Relaxed structures from a DFT study of these cases:
- H2 adsorbed on amorphous Si3N4 with 4.3 NH2 and 4.3 NH per nm², carrying the product of N-H* + Ru(acac)3 → N-Ru(acac)2* + Hacac
- the reaction Ru(acac)2* + H2 → RuH(acac)* + Hacac on amorphous Si3N4 with 4.3 NH2 and 4.3 NH per nm², carrying the product of N-H* + Ru(acac)3 → N-Ru(acac)2* + Hacac

They can include metastable forms and reference structures, such as a clean host or a free molecule. Learned potentials proposed many of the starting structures, and made any amorphous part.

A slab (C10H69N92O4RuSi62, net moment 1 μB), relaxed in r2SCAN+rVV10 with the first 78 atoms held:
238
Lattice="14.8504 0 0 -0.2059 15.6823 0 0 0 30" pbc="T T F"
H 13.02 4.703 6
H 5.492 12.544 6
H 11.577 2.737 6.169
H 2.224 5.796 6.18
H 4.048 10.578 6.169
H 9.546 13.637 6.18
H 4.895 0.087 6.398
H 6.408 2.757 6.418
H 12.217 7.928 6.398
H 13.73 10.598 6.418
H 0.223 4.558 6.589
H 7.545 12.399 6.589
H 4.157 3.87 6.727
H 11.479 11.711 6.727
H 0.017 7.137 6.786
H 7.34 14.978 6.786
Si 12.192 3.86 6.898
Si 4.664 11.701 6.898
H 9.923 7.277 7.009
H 2.395 15.118 7.009
H 13.265 0.943 7.178
H 5.736 8.784 7.178
N 12.342 7.451 7.282
N 4.814 15.292 7.282
H 1.965 1.413 7.474
N 8.97 2.868 7.483
N 0.587 4.529 7.536
Si 2.178 5.07 7.478
H 9.287 9.254 7.474
N 1.441 10.709 7.483
N 7.909 12.37 7.536
Si 9.501 12.911 7.478
N 3.631 4.099 7.553
H 8.647 6.42 7.608
H 5.314 6.986 7.606
N 10.953 11.94 7.553
H 1.118 14.262 7.608
H 12.636 14.827 7.606
Si 7.124 2.7 7.714
N 10.98 4.927 7.706
Si 14.446 10.541 7.714
N 3.452 12.768 7.706
N 5.484 6.014 7.828
N 12.807 13.855 7.828
Si 10.975 6.671 7.867
Si 13.918 7.426 7.882
Si 3.447 14.512 7.867
Si 6.389 15.267 7.882
N 8.33 5.551 8.019
N 0.802 13.392 8.019
N 13.073 3.293 8.276
N 5.545 11.134 8.276
N 2.119 1.667 8.433
Si 9.514 4.366 8.401
N 9.441 9.508 8.433
Si 1.986 12.207 8.401
N 6.909 1.189 8.522
Si 13.011 1.568 8.501
N 14.232 9.03 8.522
Si 5.483 9.41 8.501
Si 4.238 5.205 8.708
Si 11.56 13.046 8.708
Si 14.318 4.451 8.774
Si 6.811 5.541 8.783
N 2.79 6.118 8.84
Si 6.79 12.292 8.774
Si 14.133 13.382 8.783
N 10.112 13.959 8.84
Si 9.845 1.893 8.914
N 6.641 3.792 8.904
Si 2.317 9.734 8.914
N 13.964 11.633 8.904
N 11.346 1.037 8.985
N 3.818 8.878 8.985
N 14.023 6.166 9.137
N 6.495 14.007 9.137
N 10.729 7.092 9.543
N 3.201 14.934 9.543
N 6.865 9.019 9.547
Si 3.128 1.019 9.638
N 14.384 1.16 9.556
Si 0.955 2.189 9.613
Si 10.47 8.868 9.62
Si 8.291 10.044 9.613
N 9.839 3.399 9.794
Si 2.905 7.546 9.84
N 2.329 11.235 9.784
Si 10.22 15.389 9.841
N 9.021 0.716 9.896
N 1.502 8.551 9.892
N 4.606 1.691 9.982
Si 5.518 3.094 10.005
N 0.432 3.784 10.006
N 11.961 9.517 9.993
Si 12.871 10.935 10.041
N 7.747 11.63 10.022
Si 7.364 1.07 10.22
Si 14.708 8.925 10.214
N 4.667 4.532 10.334
N 6.4 6.397 10.288
N 12.002 12.373 10.345
N 13.748 14.223 10.319
N 2.126 1.853 10.81
Si 13.803 6.34 10.825
N 9.499 9.738 10.784
Si 6.272 14.165 10.826
Si 14.512 0.032 10.901
Si 7.006 7.865 10.857
Si 11.029 6.26 11.104
N 14.129 10.327 11.089
Si 3.51 14.13 11.121
N 6.345 0.086 11.224
N 6.662 2.434 11.155
N 12.515 5.325 11.273
N 13.692 7.952 11.259
N 4.987 13.158 11.314
Si 2.657 11.269 11.438
Si 10.169 3.436 11.46
Si 5.745 5.351 11.475
N 8.473 7.313 11.514
N 3.514 7.38 11.467
Si 13.048 13.208 11.513
N 10.834 15.216 11.459
Si 4.986 1.086 11.624
Si 0.69 4.33 11.632
N 0.398 5.969 11.599
Si 12.256 8.848 11.612
N 7.699 13.797 11.626
N 0.893 15.149 11.634
Si 8.022 12.169 11.654
N 11.697 2.67 11.801
N 9.967 5.114 11.797
N 4.176 10.485 11.799
N 2.439 12.947 11.763
N 11.087 7.671 12.144
N 3.561 15.568 12.141
N 2.304 4.314 12.236
N 6.177 8.565 12.243
Si 10.044 10.524 12.233
N 9.637 12.182 12.248
N 13.676 0.753 12.258
Si 11.928 0.965 12.269
Si 2.661 2.636 12.274
N 7.195 4.738 12.271
Si 4.427 8.78 12.26
Si 12.712 3.972 12.411
Si 8.506 5.805 12.421
Si 5.199 11.768 12.401
N 14.491 12.592 12.385
Si 0.997 13.624 12.434
N 9.069 2.671 12.516
Si 3.126 5.894 12.523
H 0.547 6.468 12.468
N 1.569 10.519 12.527
Si -0.077 10.91 12.539
Si 10.43 13.779 12.546
H 7.855 14.317 12.483
Si 7.43 3.057 12.562
N 14.384 3.471 12.618
N 11.688 10.19 12.566
N 6.866 11.274 12.645
N 4.306 2.321 12.688
H 4.755 3.222 12.835
Si 9.466 7.962 12.804
Si 2.149 0.116 12.852
N 4.76 5.504 12.852
N 12.081 13.507 12.896
H 9.447 1.97 13.144
Si 14.678 1.868 13.245
Si 7.227 9.653 13.202
H 1.961 9.873 13.2
N 1.601 1.693 13.324
N 8.974 9.56 13.254
H 12.136 10.449 13.437
H 5.24 5.684 13.732
H 12.416 13.046 13.73
N 2.201 6.491 13.831
N 9.47 14.338 13.842
N 11.311 0.986 13.893
N 8.87 6.715 13.863
N 3.89 8.819 13.92
N 1.492 14.471 13.888
N 6.86 2.355 14.015
N 12.171 4.406 13.986
N 14.083 10.314 14.023
N 4.66 12.067 14.029
H 11.399 5.053 14.09
H 3.725 12.455 14.093
H 5.885 2.183 14.2
H 2.294 7.439 14.165
H 14.171 9.318 14.19
H 9.497 15.29 14.172
H 4.054 9.728 14.347
H 11.626 1.834 14.36
H 1.709 5.864 14.445
H 8.991 13.689 14.442
H 11.583 0.197 14.467
H 4.192 8.073 14.535
H 5.282 12.645 14.581
H 2.079 14.091 14.615
H 12.871 4.561 14.695
H 14.406 10.803 14.849
N 14.075 1.723 14.852
H 7.363 2.598 14.857
N 6.97 9.169 14.898
H 13.851 0.772 15.113
H 6.005 9.12 15.206
O 6.22 6.148 15.322
H 4.999 3.886 15.354
H 14.71 2.095 15.548
H 3.702 5.06 15.468
H 7.464 9.804 15.522
Ru 7.949 7.247 15.554
H 12.008 9.24 15.61
O 9.579 8.337 15.939
C 4.549 4.631 16.01
H 10.359 3.43 16.109
O 8.644 5.544 16.317
C 5.553 5.705 16.321
C 10.647 7.796 16.381
C 11.789 8.756 16.565
C 9.868 5.42 16.656
C 10.827 6.441 16.686
H 4.178 4.153 16.914
H 12.686 8.264 16.936
C 10.265 4.019 17.026
H 11.815 6.154 17.023
H 11.495 9.543 17.263
O 7.329 7.822 17.421
H 9.487 3.565 17.64
H 11.219 3.985 17.551
C 5.643 6.166 17.641
C 6.453 7.204 18.108
H 4.976 5.706 18.357
C 6.314 7.676 19.528
H 5.979 8.715 19.533
H 7.292 7.655 20.011
H 5.61 7.074 20.099

A slab (C10H71N92O4RuSi62, net moment 1 μB), relaxed in r2SCAN+rVV10 with the first 78 atoms held:
240
Lattice="14.8504 0 0 -0.2059 15.6823 0 0 0 30" pbc="T T F"
H 13.02 4.703 6
H 5.492 12.544 6
H 11.577 2.737 6.169
H 2.224 5.796 6.18
H 4.048 10.578 6.169
H 9.546 13.637 6.18
H 4.895 0.087 6.398
H 6.408 2.757 6.418
H 12.217 7.928 6.398
H 13.73 10.598 6.418
H 0.223 4.558 6.589
H 7.545 12.399 6.589
H 4.157 3.87 6.727
H 11.479 11.711 6.727
H 0.017 7.137 6.786
H 7.34 14.978 6.786
Si 12.192 3.86 6.898
Si 4.664 11.701 6.898
H 9.923 7.277 7.009
H 2.395 15.118 7.009
H 13.265 0.943 7.178
H 5.736 8.784 7.178
N 12.342 7.451 7.282
N 4.814 15.292 7.282
H 1.965 1.413 7.474
N 8.97 2.868 7.483
N 0.587 4.529 7.536
Si 2.178 5.07 7.478
H 9.287 9.254 7.474
N 1.441 10.709 7.483
N 7.909 12.37 7.536
Si 9.501 12.911 7.478
N 3.631 4.099 7.553
H 8.647 6.42 7.608
H 5.314 6.986 7.606
N 10.953 11.94 7.553
H 1.118 14.262 7.608
H 12.636 14.827 7.606
Si 7.124 2.7 7.714
N 10.98 4.927 7.706
Si 14.446 10.541 7.714
N 3.452 12.768 7.706
N 5.484 6.014 7.828
N 12.807 13.855 7.828
Si 10.975 6.671 7.867
Si 13.918 7.426 7.882
Si 3.447 14.512 7.867
Si 6.389 15.267 7.882
N 8.33 5.551 8.019
N 0.802 13.392 8.019
N 13.073 3.293 8.276
N 5.545 11.134 8.276
N 2.119 1.667 8.433
Si 9.514 4.366 8.401
N 9.441 9.508 8.433
Si 1.986 12.207 8.401
N 6.909 1.189 8.522
Si 13.011 1.568 8.501
N 14.232 9.03 8.522
Si 5.483 9.41 8.501
Si 4.238 5.205 8.708
Si 11.56 13.046 8.708
Si 14.318 4.451 8.774
Si 6.811 5.541 8.783
N 2.79 6.118 8.84
Si 6.79 12.292 8.774
Si 14.133 13.382 8.783
N 10.112 13.959 8.84
Si 9.845 1.893 8.914
N 6.641 3.792 8.904
Si 2.317 9.734 8.914
N 13.964 11.633 8.904
N 11.346 1.037 8.985
N 3.818 8.878 8.985
N 14.023 6.166 9.137
N 6.495 14.007 9.137
N 10.729 7.092 9.543
N 3.201 14.934 9.543
N 6.864 9.018 9.547
Si 3.127 1.019 9.638
N 14.382 1.164 9.56
Si 0.956 2.19 9.612
Si 10.47 8.868 9.62
Si 8.29 10.043 9.613
N 9.85 3.397 9.797
Si 2.904 7.546 9.84
N 2.328 11.235 9.784
Si 10.219 15.389 9.841
N 9.02 0.716 9.896
N 1.502 8.551 9.892
N 4.606 1.69 9.984
Si 5.518 3.093 10.005
N 0.445 3.789 9.996
N 11.96 9.516 9.993
Si 12.87 10.935 10.041
N 7.745 11.629 10.022
Si 7.364 1.07 10.22
Si 14.707 8.925 10.214
N 4.667 4.531 10.333
N 6.399 6.396 10.288
N 12.001 12.373 10.344
N 13.745 14.224 10.318
N 2.124 1.851 10.813
Si 13.802 6.343 10.824
N 9.497 9.736 10.784
Si 6.27 14.164 10.826
Si 14.512 0.031 10.902
Si 7.001 7.866 10.859
Si 11.024 6.262 11.102
N 14.126 10.327 11.089
Si 3.509 14.13 11.121
N 6.344 0.085 11.225
N 6.663 2.433 11.154
N 12.51 5.329 11.267
N 13.692 7.953 11.26
N 4.986 13.158 11.313
Si 2.656 11.269 11.438
Si 10.175 3.439 11.468
Si 5.744 5.351 11.476
N 8.468 7.314 11.517
N 3.511 7.378 11.468
Si 13.046 13.208 11.512
N 10.831 15.216 11.46
Si 4.984 1.085 11.625
Si 0.7 4.333 11.62
N 0.401 5.973 11.594
Si 12.254 8.848 11.612
N 7.698 13.796 11.626
N 0.894 15.147 11.631
Si 8.019 12.166 11.654
N 11.702 2.676 11.843
N 9.961 5.117 11.791
N 4.175 10.486 11.797
N 2.438 12.947 11.763
N 11.083 7.673 12.141
N 3.56 15.567 12.143
N 2.309 4.313 12.232
N 6.17 8.564 12.243
Si 10.041 10.521 12.234
N 9.634 12.178 12.245
N 13.678 0.747 12.264
Si 11.93 0.96 12.276
Si 2.659 2.633 12.277
N 7.193 4.737 12.271
Si 4.42 8.78 12.261
Si 12.73 3.999 12.414
Si 8.503 5.805 12.42
Si 5.196 11.767 12.402
N 14.489 12.593 12.383
Si 0.996 13.622 12.433
N 9.07 2.674 12.52
Si 3.127 5.893 12.527
H 0.515 6.462 12.474
N 1.567 10.519 12.526
Si -0.078 10.91 12.539
Si 10.426 13.773 12.545
H 7.847 14.315 12.484
Si 7.429 3.056 12.562
N 14.395 3.464 12.583
N 11.684 10.188 12.567
N 6.864 11.273 12.647
N 4.303 2.319 12.689
H 4.751 3.221 12.837
Si 9.463 7.961 12.806
Si 2.147 0.113 12.851
N 4.761 5.507 12.852
N 12.078 13.503 12.895
H 9.441 1.963 13.14
Si 14.676 1.879 13.228
Si 7.223 9.649 13.203
H 1.966 9.882 13.204
N 1.595 1.688 13.327
N 8.969 9.559 13.256
H 12.14 10.462 13.43
H 5.24 5.678 13.735
H 12.413 13.043 13.729
N 11.309 0.935 13.9
N 2.232 6.465 13.867
N 8.869 6.712 13.863
N 3.863 8.828 13.911
N 9.472 14.312 13.855
N 1.487 14.47 13.888
N 6.86 2.349 14.012
N 12.326 4.617 13.961
N 14.077 10.317 14.022
N 4.657 12.068 14.029
H 11.463 5.126 14.106
H 2.19 7.438 14.124
H 3.724 12.459 14.092
H 5.883 2.185 14.197
H 14.128 9.318 14.181
H 9.451 15.265 14.181
H 11.549 0.103 14.428
H 11.675 1.731 14.413
H 1.597 5.862 14.362
H 4.038 9.728 14.351
H 8.948 13.656 14.409
H 4.087 8.063 14.535
H 5.281 12.643 14.582
H 2.072 14.09 14.617
N 14.028 1.817 14.834
H 12.585 4.075 14.772
H 7.356 2.598 14.856
N 6.953 9.15 14.892
H 14.413 10.789 14.852
H 13.862 0.873 15.161
H 5.98 9.069 15.171
H 4.976 3.9 15.344
O 6.234 6.128 15.326
H 14.638 2.269 15.505
H 3.681 5.079 15.495
H 7.412 9.79 15.536
Ru 7.953 7.24 15.557
H 11.946 9.329 15.598
O 9.577 8.345 15.931
C 4.537 4.64 16.015
H 10.142 3.37 16.151
O 8.67 5.543 16.324
C 5.549 5.707 16.322
C 10.657 7.813 16.351
C 11.794 8.778 16.528
C 9.906 5.43 16.63
C 10.856 6.456 16.642
H 12.717 8.275 16.808
H 4.183 4.152 16.921
H 11.857 6.175 16.938
C 10.323 4.034 17.002
H 7.199 3.434 17.194
H 6.95 2.748 17.348
H 11.375 3.981 17.278
H 11.535 9.509 17.298
O 7.334 7.822 17.419
C 5.628 6.185 17.638
H 9.714 3.671 17.831
C 6.447 7.216 18.104
H 4.95 5.738 18.352
C 6.313 7.69 19.523
H 6.058 8.752 19.53
H 7.279 7.593 20.024
H 5.558 7.137 20.078

A slab (C10H71N92O4RuSi62, net moment 1 μB), relaxed in r2SCAN+rVV10 with the first 78 atoms held:
240
Lattice="14.8504 0 0 -0.2059 15.6823 0 0 0 30" pbc="T T F"
H 13.02 4.703 6
H 5.492 12.544 6
H 11.577 2.737 6.169
H 2.224 5.796 6.18
H 4.048 10.578 6.169
H 9.546 13.637 6.18
H 4.895 0.087 6.398
H 6.408 2.757 6.418
H 12.217 7.928 6.398
H 13.73 10.598 6.418
H 0.223 4.558 6.589
H 7.545 12.399 6.589
H 4.157 3.87 6.727
H 11.479 11.711 6.727
H 0.017 7.137 6.786
H 7.34 14.978 6.786
Si 12.192 3.86 6.898
Si 4.664 11.701 6.898
H 9.923 7.277 7.009
H 2.395 15.118 7.009
H 13.265 0.943 7.178
H 5.736 8.784 7.178
N 12.342 7.451 7.282
N 4.814 15.292 7.282
H 1.965 1.413 7.474
N 8.97 2.868 7.483
N 0.587 4.529 7.536
Si 2.178 5.07 7.478
H 9.287 9.254 7.474
N 1.441 10.709 7.483
N 7.909 12.37 7.536
Si 9.501 12.911 7.478
N 3.631 4.099 7.553
H 8.647 6.42 7.608
H 5.314 6.986 7.606
N 10.953 11.94 7.553
H 1.118 14.262 7.608
H 12.636 14.827 7.606
Si 7.124 2.7 7.714
N 10.98 4.927 7.706
Si 14.446 10.541 7.714
N 3.452 12.768 7.706
N 5.484 6.014 7.828
N 12.807 13.855 7.828
Si 10.975 6.671 7.867
Si 13.918 7.426 7.882
Si 3.447 14.512 7.867
Si 6.389 15.267 7.882
N 8.33 5.551 8.019
N 0.802 13.392 8.019
N 13.073 3.293 8.276
N 5.545 11.134 8.276
N 2.119 1.667 8.433
Si 9.514 4.366 8.401
N 9.441 9.508 8.433
Si 1.986 12.207 8.401
N 6.909 1.189 8.522
Si 13.011 1.568 8.501
N 14.232 9.03 8.522
Si 5.483 9.41 8.501
Si 4.238 5.205 8.708
Si 11.56 13.046 8.708
Si 14.318 4.451 8.774
Si 6.811 5.541 8.783
N 2.79 6.118 8.84
Si 6.79 12.292 8.774
Si 14.133 13.382 8.783
N 10.112 13.959 8.84
Si 9.845 1.893 8.914
N 6.641 3.792 8.904
Si 2.317 9.734 8.914
N 13.964 11.633 8.904
N 11.346 1.037 8.985
N 3.818 8.878 8.985
N 14.023 6.166 9.137
N 6.495 14.007 9.137
N 10.729 7.092 9.543
N 3.201 14.934 9.543
N 6.864 9.019 9.547
Si 3.127 1.019 9.639
N 14.382 1.164 9.561
Si 0.956 2.19 9.611
Si 10.47 8.868 9.62
Si 8.29 10.043 9.613
N 9.85 3.397 9.797
Si 2.904 7.546 9.84
N 2.328 11.235 9.784
Si 10.219 15.388 9.841
N 9.02 0.716 9.896
N 1.502 8.551 9.892
N 4.605 1.691 9.984
Si 5.518 3.093 10.005
N 0.446 3.789 9.994
N 11.96 9.516 9.993
Si 12.87 10.934 10.041
N 7.746 11.629 10.021
Si 7.363 1.07 10.221
Si 14.707 8.925 10.214
N 4.667 4.531 10.333
N 6.398 6.398 10.288
N 12.001 12.372 10.344
N 13.745 14.224 10.318
N 2.123 1.851 10.813
Si 13.801 6.343 10.823
N 9.497 9.736 10.784
Si 6.27 14.164 10.825
Si 14.512 0.031 10.902
Si 7.001 7.866 10.858
Si 11.023 6.262 11.102
N 14.127 10.327 11.089
Si 3.508 14.129 11.121
N 6.344 0.085 11.225
N 6.663 2.433 11.155
N 12.509 5.328 11.265
N 13.691 7.953 11.26
N 4.986 13.158 11.313
Si 2.655 11.269 11.438
Si 10.174 3.439 11.469
Si 5.742 5.351 11.475
N 8.469 7.315 11.514
N 3.512 7.379 11.468
Si 13.046 13.207 11.512
N 10.83 15.215 11.46
Si 4.983 1.085 11.625
Si 0.701 4.332 11.618
N 0.399 5.972 11.595
Si 12.254 8.847 11.613
N 7.698 13.796 11.625
N 0.894 15.146 11.632
Si 8.019 12.166 11.653
N 11.701 2.675 11.843
N 9.96 5.117 11.792
N 4.175 10.485 11.798
N 2.438 12.946 11.763
N 11.083 7.672 12.143
N 3.559 15.566 12.142
N 2.308 4.312 12.232
N 6.172 8.565 12.243
Si 10.041 10.521 12.233
N 9.634 12.178 12.244
N 13.678 0.745 12.264
Si 11.929 0.959 12.276
Si 2.658 2.633 12.278
N 7.192 4.738 12.27
Si 4.421 8.78 12.261
Si 12.732 3.997 12.411
Si 8.501 5.806 12.418
Si 5.196 11.767 12.402
N 14.489 12.592 12.383
Si 0.995 13.621 12.433
N 9.069 2.675 12.521
Si 3.126 5.892 12.527
H 0.516 6.459 12.475
N 1.567 10.52 12.528
Si -0.079 10.909 12.54
Si 10.426 13.773 12.545
H 7.847 14.315 12.483
Si 7.428 3.058 12.562
N 14.395 3.46 12.578
N 11.685 10.189 12.567
N 6.864 11.274 12.646
N 4.303 2.318 12.69
H 4.751 3.22 12.836
Si 9.462 7.961 12.805
Si 2.147 0.112 12.852
N 4.76 5.505 12.851
N 12.077 13.504 12.896
H 9.44 1.963 13.141
Si 14.676 1.878 13.227
Si 7.224 9.652 13.203
H 1.963 9.879 13.203
N 1.595 1.687 13.328
N 8.97 9.56 13.256
H 12.137 10.455 13.434
H 5.239 5.682 13.733
H 12.412 13.041 13.728
N 11.311 0.932 13.901
N 2.231 6.468 13.864
N 8.861 6.714 13.862
N 3.87 8.824 13.914
N 9.47 14.312 13.854
N 1.487 14.469 13.888
N 6.859 2.356 14.016
N 12.33 4.616 13.958
N 14.077 10.317 14.023
N 4.658 12.068 14.029
H 11.474 5.135 14.103
H 2.21 7.438 14.134
H 3.724 12.456 14.093
H 5.882 2.187 14.198
H 14.137 9.319 14.188
H 9.453 15.264 14.183
H 11.55 0.098 14.426
H 11.684 1.724 14.415
H 1.602 5.866 14.368
H 4.041 9.726 14.351
H 8.952 13.655 14.411
H 4.117 8.063 14.536
H 5.28 12.645 14.581
H 2.072 14.089 14.617
N 14.026 1.82 14.832
H 12.58 4.067 14.768
H 7.35 2.621 14.859
N 6.959 9.163 14.895
H 14.41 10.796 14.851
H 13.858 0.877 15.162
H 5.99 9.097 15.188
H 4.973 3.899 15.347
O 6.212 6.144 15.317
H 14.634 2.274 15.503
H 3.673 5.072 15.474
H 7.435 9.8 15.529
Ru 7.939 7.243 15.553
H 11.948 9.297 15.623
O 9.577 8.323 15.939
H 10.207 3.385 15.967
C 4.526 4.643 16.007
O 8.635 5.531 16.301
C 5.528 5.72 16.313
C 10.652 7.77 16.345
C 11.798 8.723 16.54
C 9.874 5.391 16.58
C 10.837 6.405 16.606
H 12.72 8.207 16.802
C 10.277 3.976 16.887
H 4.164 4.163 16.914
H 11.839 6.106 16.885
H 11.293 3.908 17.272
H 11.549 9.435 17.33
O 7.311 7.832 17.411
H 9.583 3.54 17.607
C 5.593 6.209 17.625
C 6.403 7.248 18.088
H 4.906 5.771 18.336
H 8.251 5.295 19.051
C 6.228 7.763 19.488
H 5.885 8.8 19.452
H 8.541 5.188 19.728
H 7.194 7.763 19.995
H 5.513 7.174 20.06

A slab (C10H69N92O4RuSi62, net moment 1 μB), relaxed in r2SCAN+rVV10 with the first 78 atoms held:
238
Lattice="14.8504 0 0 -0.2059 15.6823 0 0 0 30" pbc="T T F"
H 13.02 4.703 6
H 5.492 12.544 6
H 11.577 2.737 6.169
H 2.224 5.796 6.18
H 4.048 10.578 6.169
H 9.546 13.637 6.18
H 4.895 0.087 6.398
H 6.408 2.757 6.418
H 12.217 7.928 6.398
H 13.73 10.598 6.418
H 0.223 4.558 6.589
H 7.545 12.399 6.589
H 4.157 3.87 6.727
H 11.479 11.711 6.727
H 0.017 7.137 6.786
H 7.34 14.978 6.786
Si 12.192 3.86 6.898
Si 4.664 11.701 6.898
H 9.923 7.277 7.009
H 2.395 15.118 7.009
H 13.265 0.943 7.178
H 5.736 8.784 7.178
N 12.342 7.451 7.282
N 4.814 15.292 7.282
H 1.965 1.413 7.474
N 8.97 2.868 7.483
N 0.587 4.529 7.536
Si 2.178 5.07 7.478
H 9.287 9.254 7.474
N 1.441 10.709 7.483
N 7.909 12.37 7.536
Si 9.501 12.911 7.478
N 3.631 4.099 7.553
H 8.647 6.42 7.608
H 5.314 6.986 7.606
N 10.953 11.94 7.553
H 1.118 14.262 7.608
H 12.636 14.827 7.606
Si 7.124 2.7 7.714
N 10.98 4.927 7.706
Si 14.446 10.541 7.714
N 3.452 12.768 7.706
N 5.484 6.014 7.828
N 12.807 13.855 7.828
Si 10.975 6.671 7.867
Si 13.918 7.426 7.882
Si 3.447 14.512 7.867
Si 6.389 15.267 7.882
N 8.33 5.551 8.019
N 0.802 13.392 8.019
N 13.073 3.293 8.276
N 5.545 11.134 8.276
N 2.119 1.667 8.433
Si 9.514 4.366 8.401
N 9.441 9.508 8.433
Si 1.986 12.207 8.401
N 6.909 1.189 8.522
Si 13.011 1.568 8.501
N 14.232 9.03 8.522
Si 5.483 9.41 8.501
Si 4.238 5.205 8.708
Si 11.56 13.046 8.708
Si 14.318 4.451 8.774
Si 6.811 5.541 8.783
N 2.79 6.118 8.84
Si 6.79 12.292 8.774
Si 14.133 13.382 8.783
N 10.112 13.959 8.84
Si 9.845 1.893 8.914
N 6.641 3.792 8.904
Si 2.317 9.734 8.914
N 13.964 11.633 8.904
N 11.346 1.037 8.985
N 3.818 8.878 8.985
N 14.023 6.166 9.137
N 6.495 14.007 9.137
N 10.729 7.092 9.543
N 3.201 14.934 9.543
N 6.864 9.02 9.547
Si 3.127 1.019 9.639
N 14.382 1.164 9.561
Si 0.956 2.19 9.612
Si 10.47 8.868 9.62
Si 8.291 10.044 9.613
N 9.849 3.397 9.797
Si 2.903 7.546 9.84
N 2.328 11.235 9.785
Si 10.219 15.388 9.841
N 9.02 0.716 9.896
N 1.502 8.551 9.892
N 4.605 1.69 9.984
Si 5.518 3.092 10.004
N 0.446 3.789 9.995
N 11.959 9.516 9.994
Si 12.87 10.934 10.041
N 7.746 11.63 10.022
Si 7.363 1.069 10.221
Si 14.707 8.925 10.214
N 4.667 4.53 10.331
N 6.397 6.399 10.286
N 12.001 12.372 10.344
N 13.746 14.223 10.318
N 2.123 1.851 10.812
Si 13.804 6.342 10.825
N 9.497 9.736 10.784
Si 6.27 14.164 10.825
Si 14.512 0.031 10.902
Si 7.002 7.867 10.856
Si 11.025 6.261 11.102
N 14.128 10.327 11.089
Si 3.508 14.13 11.121
N 6.344 0.085 11.226
N 6.661 2.432 11.155
N 12.511 5.328 11.266
N 13.69 7.953 11.259
N 4.986 13.158 11.313
Si 2.655 11.269 11.438
Si 10.174 3.438 11.468
Si 5.743 5.351 11.47
N 8.469 7.314 11.512
N 3.51 7.383 11.47
Si 13.046 13.207 11.512
N 10.83 15.215 11.46
Si 4.985 1.086 11.627
Si 0.701 4.334 11.62
N 0.4 5.973 11.598
Si 12.253 8.846 11.613
N 7.698 13.796 11.625
N 0.894 15.147 11.632
Si 8.02 12.166 11.653
N 11.701 2.674 11.84
N 9.962 5.116 11.792
N 4.174 10.486 11.799
N 2.438 12.947 11.763
N 11.082 7.671 12.144
N 3.56 15.567 12.143
N 2.31 4.314 12.233
N 6.173 8.565 12.241
Si 10.041 10.52 12.233
N 9.634 12.177 12.245
N 13.678 0.744 12.264
Si 11.929 0.959 12.275
Si 2.659 2.634 12.276
N 7.193 4.738 12.261
Si 4.423 8.781 12.261
Si 12.731 3.996 12.411
Si 8.501 5.805 12.413
Si 5.196 11.768 12.401
N 14.489 12.592 12.384
Si 0.996 13.622 12.434
N 9.068 2.673 12.52
Si 3.126 5.897 12.527
H 0.525 6.449 12.485
N 1.568 10.521 12.529
Si -0.079 10.909 12.54
Si 10.427 13.773 12.545
H 7.846 14.316 12.483
Si 7.428 3.059 12.56
N 14.395 3.461 12.58
N 11.684 10.187 12.567
N 6.863 11.274 12.646
N 4.303 2.321 12.69
H 4.751 3.224 12.828
N 4.762 5.506 12.848
Si 9.461 7.96 12.804
Si 2.147 0.113 12.852
N 12.078 13.503 12.895
H 9.441 1.964 13.142
Si 14.676 1.878 13.227
Si 7.223 9.652 13.201
H 1.958 9.871 13.199
N 1.595 1.689 13.328
N 8.969 9.558 13.255
H 12.139 10.453 13.434
H 5.249 5.699 13.723
H 12.412 13.044 13.729
N 2.211 6.481 13.845
N 11.309 0.934 13.899
N 8.854 6.712 13.86
N 3.886 8.825 13.92
N 9.474 14.311 13.856
N 1.488 14.47 13.888
N 6.859 2.367 14.02
N 12.321 4.608 13.959
N 14.077 10.316 14.023
N 4.658 12.069 14.03
H 11.462 5.122 14.105
H 3.724 12.458 14.092
H 5.876 2.265 14.218
H 2.292 7.43 14.176
H 14.15 9.319 14.191
H 9.448 15.264 14.18
H 4.049 9.734 14.347
H 11.546 0.1 14.425
H 11.684 1.726 14.412
H 8.943 13.656 14.404
H 1.755 5.844 14.476
H 4.17 8.076 14.54
H 5.281 12.646 14.58
H 2.074 14.089 14.616
N 14.025 1.817 14.832
H 7.371 2.636 14.849
H 12.582 4.067 14.77
H 14.401 10.802 14.85
N 6.96 9.163 14.894
H 4.159 4.566 15.087
H 13.866 0.874 15.163
H 5.993 9.116 15.196
O 6.2 6.111 15.322
H 14.627 2.279 15.503
Ru 7.925 7.236 15.547
H 7.454 9.792 15.523
H 11.912 9.312 15.612
O 9.557 8.321 15.933
H 10.174 3.369 16.043
H 5.194 3.616 16.137
C 4.601 4.534 16.08
O 8.62 5.529 16.307
C 5.519 5.701 16.324
C 10.634 7.772 16.339
C 11.78 8.726 16.524
C 9.856 5.396 16.6
C 10.82 6.41 16.613
H 3.815 4.476 16.831
H 12.708 8.211 16.764
C 10.255 3.987 16.943
H 11.821 6.113 16.896
H 11.273 3.925 17.322
H 11.543 9.428 17.328
O 7.295 7.836 17.402
C 5.562 6.23 17.623
H 9.565 3.577 17.682
C 6.379 7.267 18.078
H 4.869 5.805 18.336
H 5.909 8.845 19.429
C 6.205 7.794 19.475
H 5.46 7.239 20.04
H 7.164 7.758 19.995
